crystal & symmetry & case & theory & remark & overall reaction energy per atom removed [eV] \\
\hline
amorphous GaF3 & - & reaction Ga* + 3 F* + 3 HCl(g) → Ga vacancy + GaCl3(g) + 3 HF(g) at a top Ga atom (originally bonded to 5 F), 1.39 nm² cell & HSE06-D3(BJ)//r2SCAN+rVV10 & r2SCAN+rVV10 missed its lab check on which materials etch; one site of one small amorphous model & 1.43 \\
fluorinated (111)-oriented slab of bixbyite In$_{2}$O$_{3}$ with 3.4 × 10¹⁴ fluorine atoms per cm² & - & reaction In* + 3 F* + 2 HNMe2(g) → In vacancy + InF(NMe2)2(g) + 2 HF(g) at a top In atom (originally bonded to 3 O and 3 F), surface unit cell of 1.78 nm² & r2SCAN+rVV10 & this method missed its lab check on which materials etch & 7.61 \\
LaF3(0001) & - & reaction La* + 3 F* + 3 HNMe2(g) → La vacancy + La(NMe2)3(g) + 3 HF(g) at a top La atom (originally bonded to 9 F), 1.33 nm² cell & ωB97M-V//r2SCAN+rVV10 & r2SCAN+rVV10 missed its lab check on which materials etch & 11.14 \\
fluorinated monoclinic ZrO2(-111), with 18.0 F per nm² & - & reaction Zr* + 4 F* + 4 Sn(acac)2(g) → Zr vacancy + Zr(acac)4(g) + 4 SnF(acac)(g) at a top Zr atom (originally bonded to already come out onto the surface, 6.4 Å from its site, and has 6 F), in a rebuilt form of the surface, 1.33 nm² cell & HSE06-D3(BJ)//r2SCAN+rVV10 & r2SCAN+rVV10 missed its lab check on which materials etch; the surface has many rebuilt forms, and lower ones may exist; the surface is metastable, as it has a lower form & 1.72 \\
ScF3(100) at its sixfold site & - & reaction Sc* + 3 F* + 2 CH4(g) → Sc vacancy + ScF(CH3)2(g) + 2 HF(g) at a top Sc atom (originally bonded to 6 F), 1.62 nm² cell & HSE06-D3(BJ)//r2SCAN+rVV10 & r2SCAN+rVV10 missed its lab check on which materials etch; includes a rearrangement of the surface; the vacancy's form may be peculiar to r2SCAN+rVV10 & 10.21 \\
HfF$_{4}$ surface with (100) orientation & - & reaction Hf* + 4 F* + 3 C2H6(g) → Hf vacancy + HfF(C2H5)3(g) + 3 HF(g) at a top Hf atom (originally bonded to 6 F), surface unit cell of 1.52 nm² & ωB97M-V//r2SCAN+rVV10 & r2SCAN+rVV10 missed its lab check on which materials etch & 11.00 \\
(10$\bar{1}$4) NiCl$_{2}$ with one additional NiCl$_{2}$ unit & - & reaction Ni* + 2 Cl* + pyridine(g) → NiCl2(py)(g) (py = pyridine) at the added Ni atom (originally bonded to 4 Cl), surface unit cell of 1.44 nm² & rev-vdW-DF2//r2SCAN+rVV10 & not checked against measurements & -0.14 \\
fluorinated β-Ga2O3(010), with 11.6 F per nm² & - & reaction Ga* + 3 F* + 3 HNMe2(g) → Ga vacancy + Ga(NMe2)3(g) + 3 HF(g) at a top Ga atom (originally bonded to 3 F and 2 O), 1.37 nm² cell & HSE06-D3(BJ)//r2SCAN+rVV10 & r2SCAN+rVV10 missed its lab check on which materials etch; the surface is metastable, as it has a lower form & 5.71 \\
fluorinated wurtzite ZnO(10-10), with 11.9 F per nm² & - & reaction Zn* + 2 F* + SiI4(g) → Zn vacancy + ZnFI(g) + SiFI3(g) at a top Zn atom (originally bonded to 4 F and 1 O), 1.34 nm² cell & rev-vdW-DF2//r2SCAN+rVV10 & r2SCAN+rVV10 missed its lab check on which materials etch; the surface is metastable, as it has a lower form & 0.84 \\
β-phase ZrF$_{4}$(100) & - & reaction Zr* + 4 F* + 4 CF3COOH(g) → Zr vacancy + Zr(CF3COO)4(g) + 4 HF(g) at a top Zr atom (originally bonded to 6 F), surface unit cell of 1.54 nm² & HSE06-D3(BJ)//r2SCAN+rVV10 & r2SCAN+rVV10 missed its lab check on which materials etch & 3.99 \\
YF$_{3}$ bulk phase & Pnma & etch reaction YF3(s) + 2 HNMe2(g) → YF(NMe2)2(g) + 2 HF(g) & ωB97M-V//r2SCAN+rVV10 & only r2SCAN+rVV10 has a lab check's verdict & 7.72 \\
fluorinated rutile SnO$_{2}$(110) (9.3 F/nm²) & - & reaction Sn* + 4 F* + 3 Hacac(g) → Sn vacancy + SnF(acac)3(g) + 3 HF(g) at a top Sn atom (originally bonded to 5 O and 1 F), surface unit cell of 1.29 nm² & rev-vdW-DF2//r2SCAN+rVV10 & r2SCAN+rVV10 missed its lab check on which materials etch; sensitive to the slab's thickness & 4.66 \\
SnF$_{4}$ surface with (001) orientation & - & reaction Sn* + 4 F* + 2 HCl(g) → Sn vacancy + SnF2Cl2(g) + 2 HF(g) at a top Sn atom (originally bonded to 6 F), surface unit cell of 1.65 nm² & r2SCAN+rVV10 & this method missed its lab check on which materials etch & 3.77 \\
CuCl$_{2}$ bulk phase & C2/m & etch reaction CuCl2(s) + 2 HBr(g) → CuBr2(g) + 2 HCl(g) & rev-vdW-DF2//r2SCAN+rVV10 & only r2SCAN+rVV10 has a lab check's verdict; its electronic state is in doubt & 1.11 \\
chlorinated monoclinic HfO2(-111), with 9.2 Cl per nm² & - & reaction Hf* + 4 Cl* + HI(g) → Hf vacancy + HfCl3I(g) + HCl(g) at a top Hf atom (originally bonded to 4 O and 3 Cl), 1.31 nm² cell & rev-vdW-DF2//r2SCAN+rVV10 & r2SCAN+rVV10 missed its lab check on which materials etch; includes the strain of a crowded layer; may include a rearrangement of the surface & 0.94 \\
F-terminated α-Al$_{2}$O$_{3}$(0001) (15.3 F/nm²) & - & reaction Al* + 3 F* + 2 PMe3(g) → Al vacancy + AlF3(PMe3)2(g) at a top Al atom (originally bonded to 3 O and 3 F), surface unit cell of 1.37 nm² & HSE06-D3(BJ)//r2SCAN+rVV10 & not checked against measurements & 2.30 \\
AlF$_{3}$ bulk phase & R-3c & etch reaction AlF3(s) + 3 HBr(g) → AlBr3(g) + 3 HF(g) & HSE06-D3(BJ)//r2SCAN+rVV10 & only r2SCAN+rVV10 has a lab check's verdict & 3.52 \\
fluorinated (111)-oriented slab of bixbyite Y$_{2}$O$_{3}$ with 3.1 × 10¹⁴ fluorine atoms per cm² & - & reaction Y* + 3 F* + Hacac(g) → Y vacancy + YF2(acac)(g) + HF(g) at a top Y atom (originally bonded to 3 O and 3 F), surface unit cell of 1.94 nm² & r2SCAN+rVV10 & this method missed its lab check on which materials etch & 7.92 \\
CoCl$_{2}$ bulk phase & R-3m & etch reaction CoCl2(s) + 2 NMe3(g) → CoCl2(NMe3)2(g) & HSE06-D3(BJ)//r2SCAN+rVV10 & only r2SCAN+rVV10 has a lab check's verdict & -0.26 \\
MgCl$_{2}$ surface with (10$\bar{1}$4) orientation & - & reaction Mg* + 2 Cl* + 2 HCOOH(g) → Mg vacancy + Mg(HCOO)2(g) + 2 HCl(g) at a top Mg atom (originally bonded to 5 Cl), surface unit cell of 1.56 nm² & r2SCAN+rVV10 & this method missed its lab check on which materials etch & 2.91 \\
CaF$_{2}$ bulk phase & Fm-3m & etch reaction CaF2(s) + NH3(g) → CaF2(NH3)(g) & r2SCAN+rVV10 & - & 3.65 \\
MgF$_{2}$ surface with (110) orientation & - & reaction Mg* + 2 F* + PMe3(g) → Mg vacancy + MgF2(PMe3)(g) at a top Mg atom (originally bonded to 5 F), surface unit cell of 1.58 nm² & ωB97M-V//r2SCAN+rVV10 & not checked against measurements & 4.94 \\
bulk LiF & Fm-3m & etch reaction LiF(s) + HI(g) → LiI(g) + HF(g) & rev-vdW-DF2//r2SCAN+rVV10 & only r2SCAN+rVV10 has a lab check's verdict & 2.37 \\
HfF$_{4}$ bulk phase & C2/c & etch reaction HfF4(s) + PMe3(g) → HfF4(PMe3)(g) & r2SCAN+rVV10 & - & 1.73 \\
Mo(110) with an adatom & - & reaction Mo* + 3 CO(g) → Mo(CO)3(g) at the added Mo atom (originally bonded to 4 Mo), surface unit cell of 1.75 nm² & rev-vdW-DF2//r2SCAN+rVV10 & not checked against measurements & -0.63 \\
TiO$_{2}$ bulk phase & I41/amd & etch reaction TiO2(s) + 4 Hhfac(g) → Ti(hfac)4(g) + 2 H2O(g) & RPBE//r2SCAN+rVV10 & only r2SCAN+rVV10 has a lab check's verdict & 0.89 \\
LaCl3(10-10) & - & reaction La* + 3 Cl* + pyridine(g) → La vacancy + LaCl3(py)(g) (py = pyridine) at a top La atom (originally bonded to 8 Cl), 1.96 nm² cell & ωB97M-V//r2SCAN+rVV10 & not checked against measurements & 4.01 \\
ZnF2(110) & - & reaction Zn* + 2 F* + Si(CH3)3(OCH3)(g) → Zn vacancy + ZnF(OCH3)(g) + SiF(CH3)3(g) at a top Zn atom (originally bonded to 5 F), 1.65 nm² cell & ωB97M-V//r2SCAN+rVV10 & r2SCAN+rVV10 missed its lab check on which materials etch & 3.73 \\
InF$_{3}$ bulk phase & R-3c & etch reaction InF3(s) + 3 CH3OH(g) → In(OCH3)3(g) + 3 HF(g) & RPBE//r2SCAN+rVV10 & only r2SCAN+rVV10 has a lab check's verdict & 3.11 \\